Simulation summary

Q: What does r2SCAN give for BaCa2PSb [P4mm, tetragonal]?
A: The C44 is 7.83 GPa, the Poisson's ratio (Hill) is 0.318, the polycrystalline longitudinal elastic wave velocity vl is 3.702 km/s, the transverse acoustic velocity vT in polycrystalline form is 1.913 km/s and the Debye temperature from elastic constants is 188.9 K.

Task: estimate the HSE06 result for chalcopyrite CdSiSb2.
Answer: C44 36.22 GPa, Poisson's ratio (Hill) 0.277, polycrystalline longitudinal elastic wave velocity vl 4.096 km/s, transverse acoustic velocity vT in polycrystalline form 2.276 km/s and Debye temperature from elastic constants 242.4 K

Q: What does PBEsol give for YBiSe [P4/nmm, tetragonal]?
A: The C44 is 26.33 GPa, the Poisson's ratio (Hill) is 0.273, the polycrystalline longitudinal elastic wave velocity vl is 3.857 km/s, the transverse acoustic velocity vT in polycrystalline form is 2.156 km/s and the Debye temperature from elastic constants is 240.9 K.

Task: estimate the SevenNet-0 (machine-learned potential) result for yttrium fluoroselenide [P4/nmm, tetragonal].
Answer: C44 39.04 GPa, Poisson's ratio (Hill) 0.306, polycrystalline longitudinal elastic wave velocity vl 4.898 km/s, transverse acoustic velocity vT in polycrystalline form 2.589 km/s and Debye temperature from elastic constants 328.8 K

Task: estimate the PET-OMAD-S (machine-learned potential) result for KBiSeTe [R3m].
Answer: C44 19.97 GPa, Poisson's ratio (Hill) 0.258, polycrystalline longitudinal elastic wave velocity vl 3.029 km/s, transverse acoustic velocity vT in polycrystalline form 1.731 km/s and Debye temperature from elastic constants 178.7 K

Task: estimate the MACE-MPA-0 (machine-learned potential) result for Ni2CuAl [I4/mmm, tetragonal].
Answer: C44 121.7 GPa, Poisson's ratio (Hill) 0.312, polycrystalline longitudinal elastic wave velocity vl 5.904 km/s, transverse acoustic velocity vT in polycrystalline form 3.088 km/s and Debye temperature from elastic constants 453.3 K

Q: What does PET-OMAD-S (machine-learned potential) give for Ta3Pt4 [I4/mmm, tetragonal]?
A: The C44 is 120.2 GPa and the Poisson's ratio (Hill) is 0.366.

Q: What does PET-OMat-S (machine-learned potential) give for LaPtPdIn [R3m]?
A: The C44 is 26.58 GPa, the Poisson's ratio (Hill) is 0.340, the polycrystalline longitudinal elastic wave velocity vl is 3.490 km/s, the transverse acoustic velocity vT in polycrystalline form is 1.718 km/s and the Debye temperature from elastic constants is 203.3 K.

Task: estimate the PET-MAD-S 1.6 (machine-learned potential) result for W5As4 [I4/m, tetragonal].
Answer: C44 99.15 GPa, Poisson's ratio (Hill) 0.281, polycrystalline longitudinal elastic wave velocity vl 4.599 km/s, transverse acoustic velocity vT in polycrystalline form 2.540 km/s and Debye temperature from elastic constants 329.4 K

Q: What does PET-OMat-S (machine-learned potential) give for Ti2VSn [P4/mmm, tetragonal]?
A: The C44 is 63.56 GPa, the Poisson's ratio (Hill) is 0.313, the polycrystalline longitudinal elastic wave velocity vl is 5.311 km/s, the transverse acoustic velocity vT in polycrystalline form is 2.772 km/s and the Debye temperature from elastic constants is 357.9 K.

Q: What does EAM (force field) give for MgZr2Ti [P4/mmm, tetragonal]?
A: The C44 is 51.54 GPa, the Poisson's ratio (Hill) is 0.354, the polycrystalline longitudinal elastic wave velocity vl is 5.398 km/s, the transverse acoustic velocity vT in polycrystalline form is 2.563 km/s and the Debye temperature from elastic constants is 310.4 K.

Q: What does PET-OMat-S (machine-learned potential) give for Ag2Cu3 [R-3m]?
A: The C44 is 26.92 GPa, the Poisson's ratio (Hill) is 0.375, the polycrystalline longitudinal elastic wave velocity vl is 4.071 km/s, the transverse acoustic velocity vT in polycrystalline form is 1.819 km/s and the Debye temperature from elastic constants is 251.2 K.

Q: What does CHGNet 0.3.0 (machine-learned potential) give for Cd4FeOSe4 [I-4, tetragonal]?
A: The C44 is 11.95 GPa, the Poisson's ratio (Hill) is 0.413, the polycrystalline longitudinal elastic wave velocity vl is 3.380 km/s, the transverse acoustic velocity vT in polycrystalline form is 1.299 km/s and the Debye temperature from elastic constants is 149.3 K.

Q: What does PET-OMat-S (machine-learned potential) give for Ba5Cd6 [P-6m2, hexagonal]?
A: The C44 is 5.23 GPa, the maximum phonon frequency at Γ (simulation cell) is 124.5 cm⁻¹, the Poisson's ratio (Hill) is 0.367, the polycrystalline longitudinal elastic wave velocity vl is 2.209 km/s, the transverse acoustic velocity vT in polycrystalline form is 1.012 km/s and the Debye temperature from elastic constants is 101.6 K.

Task: estimate the PET-MAD-S 1.6 (machine-learned potential) result for KAgSe [P4/nmm, tetragonal].
Answer: C44 13.09 GPa, Poisson's ratio (Hill) 0.286, polycrystalline longitudinal elastic wave velocity vl 3.199 km/s, transverse acoustic velocity vT in polycrystalline form 1.750 km/s and Debye temperature from elastic constants 195.7 K

Q: What does PET-OMat-S (machine-learned potential) give for CsBiSTe [R3m, rhombohedral]?
A: The C44 is 15.87 GPa, the Poisson's ratio (Hill) is 0.275, the polycrystalline longitudinal elastic wave velocity vl is 2.870 km/s, the transverse acoustic velocity vT in polycrystalline form is 1.600 km/s and the Debye temperature from elastic constants is 159.9 K.

Q: What does MACE-MPA-0 (machine-learned potential) give for Co3Pd [P63/mmc, hexagonal]?
A: The C44 is 70.05 GPa, the Poisson's ratio (Hill) is 0.304, the polycrystalline longitudinal elastic wave velocity vl is 5.497 km/s, the transverse acoustic velocity vT in polycrystalline form is 2.918 km/s and the Debye temperature from elastic constants is 421.9 K.

Task: estimate the PET-OMAD-S (machine-learned potential) result for ZrTi6Si4 [R-3m].
Answer: C44 62.12 GPa, maximum phonon frequency at Γ (simulation cell) 409.0 cm⁻¹, Poisson's ratio (Hill) 0.305, polycrystalline longitudinal elastic wave velocity vl 6.654 km/s, transverse acoustic velocity vT in polycrystalline form 3.527 km/s and Debye temperature from elastic constants 470.7 K

Q: What does PET-OMat-S+D3(BJ) (machine-learned potential) give for Cu2SnCl6 [R-3]?
A: The C44 is 8.46 GPa and the Poisson's ratio (Hill) is 0.248.

Q: What does PET-OMAD-S (machine-learned potential) give for Ru4RhPt3 [P4mm, tetragonal]?
A: The C44 is 151.9 GPa, the Poisson's ratio (Hill) is 0.280, the polycrystalline longitudinal elastic wave velocity vl is 5.516 km/s, the transverse acoustic velocity vT in polycrystalline form is 3.050 km/s and the Debye temperature from elastic constants is 420.0 K.

Task: estimate the PET-OMat-S (machine-learned potential) result for Sc2PdGa3 [P63/mmc, hexagonal].
Answer: C44 53.31 GPa, Poisson's ratio (Hill) 0.272, polycrystalline longitudinal elastic wave velocity vl 5.058 km/s, transverse acoustic velocity vT in polycrystalline form 2.829 km/s and Debye temperature from elastic constants 361.4 K

Q: What does PET-MAD-S 1.6 (machine-learned potential) give for RbLiPbCl6 [P312]?
A: The C44 is 7.31 GPa, the Poisson's ratio (Hill) is 0.281, the polycrystalline longitudinal elastic wave velocity vl is 2.764 km/s, the transverse acoustic velocity vT in polycrystalline form is 1.524 km/s and the Debye temperature from elastic constants is 160.5 K.

Q: What does MACE-MPA-0 (machine-learned potential) give for ZrTi6N7 [R-3m, rhombohedral]?
A: The C44 is 177.6 GPa and the Poisson's ratio (Hill) is 0.246.

Q: What does SevenNet-l3i5 (machine-learned potential) give for ordered Ba0.5Sr0.25Ca0.25 [R3m, rhombohedral]?
A: The C44 is 6.13 GPa, the Poisson's ratio (Hill) is 0.234, the polycrystalline longitudinal elastic wave velocity vl is 2.390 km/s, the transverse acoustic velocity vT in polycrystalline form is 1.408 km/s and the Debye temperature from elastic constants is 121.2 K.